Calculations on CoNiBe<sub>2</sub> [Fm-3m] with LDA yield a crystallographic density D<sub>x</sub> of 6.86 g/cm3 and a density of states at the Fermi energy of 0.35 per eV per atom.
With r2SCAN, we obtain for NaBiHf2O6 [Pmc21] an ion-clamped dielectric constant (r²SCAN) of 4.76.